formula; symmetry; theory; formation energy [eV per atom]; experimental value
W5Si3-type Cr5Si3; -; GGA-PBEsol; -0.36; formation enthalpy = -64 kcal/mol, or -0.347 eV/atom (298 K)
C49 ZrSi2; -; vdW-DF2; -0.34; formation enthalpy = -159 kJ/mol, or -0.551 eV/atom (298 K)
orthorhombic Ga2SrS4; No. 70; BEEF-vdW; -1.22; -
orthorhombic SbSBr; No. 62; HSEsol; -0.48; -